Calculated properties

crystal	symmetry	case	theory	result
Cr5B2Ge	I4/mcm	point defect Vac_Cr⁰ (3-fold site), 32-atom host supercell	r²SCAN	mean density of states in a window of roughly ±0.4 eV centred on E_F 0.845 states/eV per atom
WNi4	C2/m	point defect Pt_Ni, 1 of 24 replaced	optB86b-vdW	mean density of states in a window of roughly ±0.4 eV centred on E_F 1.003 states/eV per atom
Ta6VRu	I4/mmm	Mo substituting for V, 1 in 4	PBEsol	mean density of states in a window of roughly ±0.4 eV centred on E_F 0.875 states/eV per atom
FeCo2PtNi4	P4/mmm	-	r2SCAN+rVV10	mean density of states in a window of roughly ±0.4 eV centred on E_F 0.725 states/eV per atom; spin polarisation near the Fermi level -62.88 %; max. atomic spin moment m_s 3.149 μB
MoAs2	Cmc2_1	point defect Vac_As⁰ (4-fold site), 36-atom host supercell	r²SCAN	mean density of states in a window of roughly ±0.4 eV centred on E_F 0.365 states/eV per atom
Ti7MoCN3	Cm	neutral Mo interstitial, 36-atom cell	r²SCAN	mean density of states in a window of roughly ±0.4 eV centred on E_F 0.507 states/eV per atom
ScWCr4	F-43m	point defect Vac_Cr⁰, 24-atom host supercell	r2SCAN-L	mean density of states in a window of roughly ±0.4 eV centred on E_F 0.847 states/eV per atom
CoZnO2	Pc	neutral Co vacancy, 32-atom cell	PBEsol	mean density of states in a window of roughly ±0.4 eV centred on E_F 0.482 states/eV per atom; spin polarisation near the Fermi level -10.17 %; cell spin magnetic moment 3.314 μB; max. atomic spin moment m_s 2.294 μB
Ba8Pd3P	R-3m	point defect Vac_Pd⁰, 24-atom host supercell	PBEsol	mean density of states in a window of roughly ±0.4 eV centred on E_F 0.899 states/eV per atom
YPdAs	P4/nmm	neutral N interstitial, 24-atom cell	r2SCAN+SOC	mean density of states in a window of roughly ±0.4 eV centred on E_F 0.304 states/eV per atom
PdIn	Pm-3m	-	rVV10	mean density of states in a window of roughly ±0.4 eV centred on E_F 0.383 states/eV per atom
Ru2PtNiAl4	R-3m	point defect H_i⁰, 32-atom host supercell	HSE06	mean density of states in a window of roughly ±0.4 eV centred on E_F 0.265 states/eV per atom
Mg2Y3Sc	P4/mmm	neutral Y vacancy (next to 8 Mg and 6 Y), 54-atom cell	PBEsol	mean density of states in a window of roughly ±0.4 eV centred on E_F 1.319 states/eV per atom
Pt5Se9Te	P3m1	neutral Se vacancy (site 2 of 9), 60-atom cell	HSE06+D3(BJ)	mean density of states in a window of roughly ±0.4 eV centred on E_F 0.177 states/eV per atom
Y8Ni	P-62m	-	HSE06	mean density of states in a window of roughly ±0.4 eV centred on E_F 1.026 states/eV per atom
Zr5CN4	Immm	-	HSE06	mean density of states in a window of roughly ±0.4 eV centred on E_F 0.264 states/eV per atom
Sc2IrCu	Fm-3m	point defect W_Sc, 1 of 16 replaced	HSEsol	mean density of states in a window of roughly ±0.4 eV centred on E_F 0.493 states/eV per atom
HfPt4In	P2_1/m	point defect Ar_i⁰, 24-atom host supercell	HSE06	mean density of states in a window of roughly ±0.4 eV centred on E_F 0.224 states/eV per atom
Ca3Pd4Bi2	C2/m	point defect Vac_Pd⁰ (10-fold site), 36-atom host supercell	HISS	mean density of states in a window of roughly ±0.4 eV centred on E_F 0.226 states/eV per atom
Hf5ZrN5	C2/m	point defect O_i⁰, 44-atom host supercell	HSE12	mean density of states in a window of roughly ±0.4 eV centred on E_F 0.258 states/eV per atom
Sr2Mg5Si3	P4mm	neutral Si-on-Mg antisite (8-fold site), 30-atom cell	HSE12	mean density of states in a window of roughly ±0.4 eV centred on E_F 0.162 states/eV per atom
Zn7Ga3	P-1	point defect Vac_Zn⁰ (site 3 of 4), 30-atom host supercell	N12	mean density of states in a window of roughly ±0.4 eV centred on E_F 0.285 states/eV per atom
Ba3Ir4Ge16	Fmmm	point defect Vac_Ge⁰ (site 1 of 4), 46-atom host supercell	r2SCAN+D3(BJ)	mean density of states in a window of roughly ±0.4 eV centred on E_F 0.388 states/eV per atom
Cu3Co2Pt4	C2/m	-	PBEsol	mean density of states in a window of roughly ±0.4 eV centred on E_F 0.998 states/eV per atom; spin polarisation near the Fermi level -52.11 %; max. atomic spin moment m_s 1.838 μB